{"compound": "an isolated pair of neutral Nb and Xe atoms", "system": "lowest electronic state found, relative to the separate atoms", "method": "scalar-relativistic LDA", "remark": "not checked against measurements", "energy relative to the separated atoms at R = 0.8 Å [eV]": 634.3, "energy relative to the separated atoms at R = 0.9 Å [eV]": 406.9, "energy relative to the separated atoms at R = 1 Å [eV]": 270.6, "energy relative to the separated atoms at R = 1.1 Å [eV]": 183.1, "energy relative to the separated atoms at R = 1.2 Å [eV]": 124.9, "energy relative to the separated atoms at R = 1.3 Å [eV]": 86.15}
{"compound": "free pair of neutral krypton and tantalum atoms", "system": "lowest state found, E(AB) − E(A) − E(B)", "method": "scalar-relativistic LDA", "remark": "not checked against measurements", "energy relative to the separated atoms at R = 0.8 Å [eV]": 540.7, "energy relative to the separated atoms at R = 0.9 Å [eV]": 336.2, "energy relative to the separated atoms at R = 1 Å [eV]": 214.2}
{"compound": "free pair of neutral magnesium and strontium atoms", "system": "lowest state found, E(AB) − E(A) − E(B)", "method": "scalar-relativistic ωB97M-V", "remark": "not checked against measurements", "energy relative to the separated atoms at R = 1.8 Å [eV]": 8.853, "energy relative to the separated atoms at R = 2 Å [eV]": 5.976, "energy relative to the separated atoms at R = 2.2 Å [eV]": 4.187, "energy relative to the separated atoms at R = 2.4 Å [eV]": 2.937, "energy relative to the separated atoms at R = 2.6 Å [eV]": 1.879, "energy relative to the separated atoms at R = 2.8 Å [eV]": 1.149}
{"compound": "free pair of neutral fluorine and platinum atoms", "system": "lowest state found, E(AB) − E(A) − E(B)", "method": "scalar-relativistic CCSD(T)", "remark": "not checked against measurements; lacks spin-orbit coupling, which matters here", "energy relative to the separated atoms at R = 0.8 Å [eV]": 186.5, "energy relative to the separated atoms at R = 0.9 Å [eV]": 111.7, "energy relative to the separated atoms at R = 1 Å [eV]": 66.60, "energy relative to the separated atoms at R = 1.1 Å [eV]": 38.47, "energy relative to the separated atoms at R = 1.2 Å [eV]": 20.92, "energy relative to the separated atoms at R = 1.3 Å [eV]": 10.16}
{"compound": "an isolated pair of neutral C and Xe atoms", "system": "lowest electronic state found, relative to the separate atoms", "method": "scalar-relativistic CCSD(T)", "remark": "not checked against measurements", "energy relative to the separated atoms at R = 1 Å [eV]": 72.31, "energy relative to the separated atoms at R = 1.1 Å [eV]": 47.17, "energy relative to the separated atoms at R = 1.2 Å [eV]": 30.43, "energy relative to the separated atoms at R = 1.3 Å [eV]": 19.50, "energy relative to the separated atoms at R = 1.4 Å [eV]": 12.46, "energy relative to the separated atoms at R = 1.5 Å [eV]": 7.951}
{"compound": "an isolated pair of neutral Zr and Ru atoms", "system": "lowest electronic state found, relative to the separate atoms", "method": "scalar-relativistic CCSD(T)", "remark": "not checked against measurements", "energy relative to the separated atoms at R = 0.5 Å [eV]": 2560.2, "energy relative to the separated atoms at R = 0.6 Å [eV]": 1440.6, "energy relative to the separated atoms at R = 0.7 Å [eV]": 861.0, "energy relative to the separated atoms at R = 0.9 Å [eV]": 303.9, "energy relative to the separated atoms at R = 1 Å [eV]": 178.5, "energy relative to the separated atoms at R = 1.1 Å [eV]": 104.7}
{"compound": "an isolated pair of neutral Ar and Ti atoms", "system": "lowest electronic state found, relative to the separate atoms", "method": "scalar-relativistic ωB97M-V", "remark": "not checked against measurements", "energy relative to the separated atoms at R = 1.1 Å [eV]": 58.41, "energy relative to the separated atoms at R = 1.2 Å [eV]": 40.26, "energy relative to the separated atoms at R = 1.3 Å [eV]": 28.03, "energy relative to the separated atoms at R = 1.4 Å [eV]": 19.53, "energy relative to the separated atoms at R = 1.5 Å [eV]": 13.55, "energy relative to the separated atoms at R = 1.6 Å [eV]": 9.338}
{"compound": "an isolated pair of neutral Ru and Os atoms", "system": "lowest electronic state found, relative to the separate atoms", "method": "scalar-relativistic r2SCAN", "remark": "not checked against measurements; lacks spin-orbit coupling, which matters here", "energy relative to the separated atoms at R = 1.1 Å [eV]": 138.8, "energy relative to the separated atoms at R = 1.2 Å [eV]": 81.90, "energy relative to the separated atoms at R = 1.3 Å [eV]": 47.00, "energy relative to the separated atoms at R = 1.4 Å [eV]": 25.71, "energy relative to the separated atoms at R = 1.5 Å [eV]": 12.87, "energy relative to the separated atoms at R = 1.6 Å [eV]": 5.291}
{"compound": "free pair of neutral magnesium and cesium atoms", "system": "lowest state found, E(AB) − E(A) − E(B)", "method": "scalar-relativistic r2SCAN", "remark": "not checked against measurements", "energy relative to the separated atoms at R = 0.5 Å [eV]": 1241.4, "energy relative to the separated atoms at R = 0.6 Å [eV]": 741.2, "energy relative to the separated atoms at R = 0.7 Å [eV]": 457.7, "energy relative to the separated atoms at R = 0.8 Å [eV]": 285.6, "energy relative to the separated atoms at R = 0.9 Å [eV]": 184.7, "energy relative to the separated atoms at R = 1 Å [eV]": 125.1}
{"compound": "an isolated pair of neutral He and Rb atoms", "system": "lowest electronic state found, relative to the separate atoms", "method": "scalar-relativistic Hartree-Fock", "remark": "not checked against measurements", "energy relative to the separated atoms at R = 0.7 Å [eV]": 78.03, "energy relative to the separated atoms at R = 0.8 Å [eV]": 52.25, "energy relative to the separated atoms at R = 0.9 Å [eV]": 36.71, "energy relative to the separated atoms at R = 1 Å [eV]": 26.55, "energy relative to the separated atoms at R = 1.1 Å [eV]": 19.41, "energy relative to the separated atoms at R = 1.2 Å [eV]": 14.16}
{"compound": "free pair of neutral lithium and nitrogen atoms", "system": "lowest state found, E(AB) − E(A) − E(B)", "method": "scalar-relativistic r2SCAN", "remark": "not checked against measurements", "energy relative to the separated atoms at R = 0.25 Å [eV]": 367.6, "energy relative to the separated atoms at R = 0.3 Å [eV]": 242.8, "energy relative to the separated atoms at R = 0.35 Å [eV]": 165.0, "energy relative to the separated atoms at R = 0.4 Å [eV]": 115.2, "energy relative to the separated atoms at R = 0.45 Å [eV]": 82.59, "energy relative to the separated atoms at R = 0.5 Å [eV]": 60.79}
{"compound": "free pair of neutral cadmium and barium atoms", "system": "lowest state found, E(AB) − E(A) − E(B)", "method": "scalar-relativistic ωB97M-V", "remark": "not checked against measurements", "energy relative to the separated atoms at R = 1.4 Å [eV]": 58.19, "energy relative to the separated atoms at R = 1.5 Å [eV]": 40.71, "energy relative to the separated atoms at R = 1.6 Å [eV]": 28.87, "energy relative to the separated atoms at R = 1.8 Å [eV]": 15.07, "energy relative to the separated atoms at R = 2 Å [eV]": 8.282, "energy relative to the separated atoms at R = 2.2 Å [eV]": 4.797}
{"compound": "free pair of neutral magnesium and nickel atoms", "system": "lowest state found, E(AB) − E(A) − E(B)", "method": "scalar-relativistic CCSD(T)", "remark": "not checked against measurements", "energy relative to the separated atoms at R = 1.8 Å [eV]": 1.179, "energy relative to the separated atoms at R = 2 Å [eV]": -0.027, "energy relative to the separated atoms at R = 2.2 Å [eV]": -0.577}
{"compound": "free pair of neutral oxygen and iodine atoms", "system": "lowest state found, E(AB) − E(A) − E(B)", "method": "scalar-relativistic PBE0", "remark": "not checked against measurements", "energy relative to the separated atoms at R = 1.1 Å [eV]": 40.93, "energy relative to the separated atoms at R = 1.2 Å [eV]": 22.61, "energy relative to the separated atoms at R = 1.3 Å [eV]": 11.48, "energy relative to the separated atoms at R = 1.4 Å [eV]": 4.861, "energy relative to the separated atoms at R = 1.5 Å [eV]": 1.051, "energy relative to the separated atoms at R = 1.6 Å [eV]": -1.037}
{"compound": "free pair of neutral argon and nickel atoms", "system": "lowest state found, E(AB) − E(A) − E(B)", "method": "scalar-relativistic MP2", "remark": "not checked against measurements", "energy relative to the separated atoms at R = 1.1 Å [eV]": 38.64, "energy relative to the separated atoms at R = 1.2 Å [eV]": 23.75, "energy relative to the separated atoms at R = 2 Å [eV]": 0.869, "energy relative to the separated atoms at R = 2.2 Å [eV]": 0.271, "energy relative to the separated atoms at R = 2.8 Å [eV]": 0.010}
{"compound": "free pair of neutral zinc and barium atoms", "system": "lowest state found, E(AB) − E(A) − E(B)", "method": "scalar-relativistic Hartree-Fock", "remark": "not checked against measurements", "energy relative to the separated atoms at R = 0.7 Å [eV]": 782.6, "energy relative to the separated atoms at R = 0.8 Å [eV]": 471.9, "energy relative to the separated atoms at R = 0.9 Å [eV]": 287.3, "energy relative to the separated atoms at R = 1 Å [eV]": 180.3, "energy relative to the separated atoms at R = 1.1 Å [eV]": 117.6, "energy relative to the separated atoms at R = 1.2 Å [eV]": 79.28}
{"compound": "an isolated pair of neutral K and Mn atoms", "system": "lowest electronic state found, relative to the separate atoms", "method": "scalar-relativistic LDA", "remark": "not checked against measurements", "energy relative to the separated atoms at R = 0.5 Å [eV]": 919.0, "energy relative to the separated atoms at R = 0.6 Å [eV]": 525.8, "energy relative to the separated atoms at R = 0.7 Å [eV]": 289.1, "energy relative to the separated atoms at R = 0.8 Å [eV]": 166.3, "energy relative to the separated atoms at R = 0.9 Å [eV]": 103.9, "energy relative to the separated atoms at R = 1 Å [eV]": 68.00}
{"compound": "free pair of neutral helium and sulfur atoms", "system": "lowest state found, E(AB) − E(A) − E(B)", "method": "scalar-relativistic r2SCAN", "remark": "not checked against measurements", "energy relative to the separated atoms at R = 0.6 Å [eV]": 63.85, "energy relative to the separated atoms at R = 0.7 Å [eV]": 35.79, "energy relative to the separated atoms at R = 0.8 Å [eV]": 20.32, "energy relative to the separated atoms at R = 0.9 Å [eV]": 11.79, "energy relative to the separated atoms at R = 1 Å [eV]": 7.118, "energy relative to the separated atoms at R = 1.1 Å [eV]": 4.579}
{"compound": "free pair of neutral cobalt and indium atoms", "system": "lowest state found, E(AB) − E(A) − E(B)", "method": "scalar-relativistic ωB97M-V", "remark": "not checked against measurements", "energy relative to the separated atoms at R = 0.7 Å [eV]": 612.2, "energy relative to the separated atoms at R = 0.8 Å [eV]": 372.2, "energy relative to the separated atoms at R = 0.9 Å [eV]": 236.4, "energy relative to the separated atoms at R = 1 Å [eV]": 152.3, "energy relative to the separated atoms at R = 1.1 Å [eV]": 98.52, "energy relative to the separated atoms at R = 1.2 Å [eV]": 63.83}
{"compound": "free pair of neutral sulfur and nickel atoms", "system": "lowest state found, E(AB) − E(A) − E(B)", "method": "scalar-relativistic ωB97M-V", "remark": "not checked against measurements", "energy relative to the separated atoms at R = 1.8 Å [eV]": -2.960}
{"compound": "free pair of neutral gold and mercury atoms", "system": "lowest state found, E(AB) − E(A) − E(B)", "method": "scalar-relativistic CCSD(T)", "remark": "not checked against measurements", "energy relative to the separated atoms at R = 2.6 Å [eV]": -0.491}
{"compound": "free pair of neutral silver and cesium atoms", "system": "lowest state found, E(AB) − E(A) − E(B)", "method": "scalar-relativistic LDA", "remark": "not checked against measurements", "energy relative to the separated atoms at R = 0.8 Å [eV]": 710.9, "energy relative to the separated atoms at R = 0.9 Å [eV]": 450.1, "energy relative to the separated atoms at R = 1 Å [eV]": 282.7, "energy relative to the separated atoms at R = 1.1 Å [eV]": 178.4, "energy relative to the separated atoms at R = 1.2 Å [eV]": 113.9, "energy relative to the separated atoms at R = 1.3 Å [eV]": 73.66}
{"compound": "an isolated pair of neutral He and F atoms", "system": "lowest electronic state found, relative to the separate atoms", "method": "scalar-relativistic PBE0", "remark": "not checked against measurements", "energy relative to the separated atoms at R = 0.05 Å [eV]": 3830.6, "energy relative to the separated atoms at R = 0.07 Å [eV]": 2469.5, "energy relative to the separated atoms at R = 0.1 Å [eV]": 1502.0, "energy relative to the separated atoms at R = 0.125 Å [eV]": 1073.7, "energy relative to the separated atoms at R = 0.15 Å [eV]": 798.8, "energy relative to the separated atoms at R = 0.2 Å [eV]": 473.3}
{"compound": "free pair of neutral aluminum and niobium atoms", "system": "lowest state found, E(AB) − E(A) − E(B)", "method": "scalar-relativistic PBE0", "remark": "not checked against measurements", "energy relative to the separated atoms at R = 0.5 Å [eV]": 1060.6, "energy relative to the separated atoms at R = 0.6 Å [eV]": 591.0, "energy relative to the separated atoms at R = 0.7 Å [eV]": 357.9, "energy relative to the separated atoms at R = 0.8 Å [eV]": 232.2, "energy relative to the separated atoms at R = 0.9 Å [eV]": 155.7, "energy relative to the separated atoms at R = 1 Å [eV]": 104.4}